{"formula": "gas-phase reaction SeClI → SeCl + I", "xc": "PBE0-D3(BJ)", "r(Se-I), leaving ligand, reactant geometry [Å]": 2.492, "total Wiberg-Mayer bond order to the leaving ligand": 1.02, "relaxed stretching force constant of the bond being broken [N/m]": 187, "Bader charge of the leaving ligand in the reactant [e]": 0.00, "De (frozen fragment geometries) [kJ mol⁻¹]": 205}